O3 adsorbed on bare monoclinic WO3(001) (coverage 0.92 per nm², intact) was studied in r2SCAN+rVV10, where its shortest bond from adsorbate O to surface W equals 2.44 Å and its largest change in O-O bond length on adsorption equals 0.037 Å.